Simulation summary

Q: What does r2SCAN+rVV10 give for a-SiB:H (60 at.% Si, 17 at.% B and 23 at.% H, ρ = 2.152 g/cm³) (remark: a learned potential made the glass)?
A: The Young's modulus is 100.362 GPa, the mean coordination is 4.294, the mean bond length is 2.217 Å, the formation energy is 0.237 eV/atom and the pressure is 1.127 GPa.

Task: estimate the r2SCAN+rVV10 result for amorphous Si42C40H18 at 2.102 g/cm³ (remark: a learned potential made the glass).
Answer: Young's modulus 135.878 GPa, mean bond length 1.921 Å, formation energy 0.163 eV/atom and pressure -6.469 GPa

Task: estimate the r2SCAN+rVV10 result for amorphous Si80N11H9 at 2.501 g/cm³ (remark: a learned potential made the glass).
Answer: Young's modulus 121.365 GPa, mean coordination 3.896, mean bond length 2.233 Å, formation energy 0.080 eV/atom and pressure 3.227 GPa

Task: estimate the r2SCAN+rVV10 result for amorphous C57Si17N14H12 at 3.048 g/cm³ (remark: a learned potential made the glass).
Answer: Young's modulus 376.724 GPa, mean coordination 3.595, mean bond length 1.629 Å, formation energy 0.133 eV/atom and pressure 18.663 GPa

Q: What does r2SCAN+rVV10 give for a-C:H (83 at.% C and 17 at.% H, ρ = 1.898 g/cm³) (remark: a learned potential made the glass)?
A: The Young's modulus is 168.178 GPa, the mean coordination is 3.101, the mean bond length is 1.440 Å, the formation energy is 0.396 eV/atom and the pressure is -1.744 GPa.

Task: estimate the r2SCAN+rVV10 result for a-SiC15.667 (ρ = 2.103 g/cm³) (remark: a learned potential made the glass).
Answer: Young's modulus 219.919 GPa, mean coordination 3.084, mean bond length 1.506 Å, formation energy 0.600 eV/atom and pressure -3.411 GPa

Q: What does r2SCAN+rVV10 give for a-SiC1.041 (ρ = 2.469 g/cm³) (remark: a learned potential made the glass)?
A: The Young's modulus is 219.029 GPa, the mean bond length is 1.929 Å, the formation energy is 0.287 eV/atom and the pressure is -12.281 GPa.

Q: What does r2SCAN+rVV10 give for a-SiCN:H (24 at.% Si, 37 at.% C, 28 at.% N and 11 at.% H, ρ = 2.268 g/cm³) (remark: a learned potential made the glass)?
A: The Young's modulus is 162.090 GPa, the mean coordination is 3.257, the mean bond length is 1.672 Å, the formation energy is -0.223 eV/atom and the pressure is -3.469 GPa.

Task: estimate the r2SCAN+rVV10 result for a-SiN:H (74 at.% Si, 17 at.% N and 9 at.% H, ρ = 2.413 g/cm³) (remark: a learned potential made the glass).
Answer: Young's modulus 123.464 GPa, mean coordination 3.813, mean bond length 2.176 Å, formation energy -0.082 eV/atom and pressure 0.198 GPa

Q: What does r2SCAN+rVV10 give for a-Si:H (90 at.% Si and 10 at.% H, ρ = 2.199 g/cm³) (remark: a learned potential made the glass)?
A: The Young's modulus is 99.999 GPa, the mean coordination is 3.991, the mean bond length is 2.357 Å, the formation energy is 0.258 eV/atom and the pressure is 0.154 GPa.

Q: What does r2SCAN+rVV10 give for amorphous B68N24Si8 at 2.803 g/cm³ (remark: a learned potential made the glass)?
A: The Young's modulus is 390.513 GPa, the mean coordination is 4.650, the mean bond length is 1.730 Å, the formation energy is -0.235 eV/atom and the pressure is 3.297 GPa.

Q: What does r2SCAN+rVV10 give for a-SiC0.339N0.446 (ρ = 2.555 g/cm³) (remark: a learned potential made the glass)?
A: The Young's modulus is 179.423 GPa, the mean bond length is 1.945 Å, the formation energy is -0.230 eV/atom and the pressure is -5.279 GPa.

Q: What does r2SCAN+rVV10 give for a-SiN0.053 (ρ = 2.344 g/cm³) (remark: a learned potential made the glass)?
A: The Young's modulus is 122.472 GPa, the mean bond length is 2.317 Å, the formation energy is 0.177 eV/atom and the pressure is -0.244 GPa.

Task: estimate the r2SCAN+rVV10 result for a-SiC10.375N1.125 (ρ = 2.709 g/cm³) (remark: a learned potential made the glass).
Answer: Young's modulus 354.117 GPa, mean coordination 3.302, mean bond length 1.532 Å, formation energy 0.439 eV/atom and pressure 4.358 GPa

Task: estimate the r2SCAN+rVV10 result for amorphous C74H26 at 2.630 g/cm³ (remark: a learned potential made the glass).
Answer: Young's modulus 456.641 GPa, mean coordination 3.612, mean bond length 1.504 Å, formation energy 0.368 eV/atom and pressure 17.040 GPa

Q: What does r2SCAN+rVV10 give for a-SiC1.667N0.364 (ρ = 2.682 g/cm³) (remark: a learned potential made the glass)?
A: The Young's modulus is 249.099 GPa, the mean coordination is 3.510, the mean bond length is 1.752 Å, the formation energy is 0.172 eV/atom and the pressure is -1.977 GPa.

Task: estimate the r2SCAN+rVV10 result for a-SiC:H (25 at.% Si, 52 at.% C and 23 at.% H, ρ = 2.574 g/cm³) (remark: a learned potential made the glass).
Answer: Young's modulus 227.343 GPa, mean bond length 1.788 Å, formation energy 0.259 eV/atom and pressure 6.708 GPa

Q: What does r2SCAN+rVV10 give for a-BC (atomic ratio B:C = 44:56, ρ = 2.977 g/cm³) (remark: a learned potential made the glass)?
A: The Young's modulus is 536.172 GPa, the mean coordination is 4.390, the mean bond length is 1.611 Å, the formation energy is 0.474 eV/atom and the pressure is 22.243 GPa.

Task: estimate the r2SCAN+rVV10 result for a-SiN0.667 (ρ = 2.742 g/cm³) (remark: a learned potential made the glass).
Answer: Young's modulus 196.424 GPa, mean coordination 3.610, mean bond length 1.956 Å, formation energy -0.628 eV/atom and pressure -1.173 GPa

Q: What does r2SCAN+rVV10 give for a-SiC1.778 (ρ = 2.152 g/cm³) (remark: a learned potential made the glass)?
A: The Young's modulus is 160.194 GPa, the mean bond length is 1.808 Å, the formation energy is 0.504 eV/atom and the pressure is -3.782 GPa.

Q: What does r2SCAN+rVV10 give for a-SiC0.176N0.176 (ρ = 2.398 g/cm³) (remark: a learned potential made the glass)?
A: The Young's modulus is 140.366 GPa, the mean bond length is 2.139 Å, the formation energy is 0.025 eV/atom and the pressure is -4.789 GPa.

Q: What does r2SCAN+rVV10 give for amorphous B57H22Si21 at 2.141 g/cm³ (remark: a learned potential made the glass)?
A: The Young's modulus is 154.205 GPa, the mean coordination is 5.488, the mean bond length is 1.892 Å, the formation energy is 0.148 eV/atom and the pressure is 2.364 GPa.

Task: estimate the r2SCAN+rVV10 result for a-SiC:H (25 at.% Si, 53 at.% C and 22 at.% H, ρ = 2.412 g/cm³) (remark: a learned potential made the glass).
Answer: Young's modulus 204.737 GPa, mean bond length 1.797 Å, formation energy 0.242 eV/atom and pressure 0.661 GPa

Task: estimate the r2SCAN+rVV10 result for a-Si:H (91 at.% Si and 9 at.% H, ρ = 2.272 g/cm³) (remark: a learned potential made the glass).
Answer: Young's modulus 111.250 GPa, mean bond length 2.356 Å, formation energy 0.254 eV/atom and pressure 0.392 GPa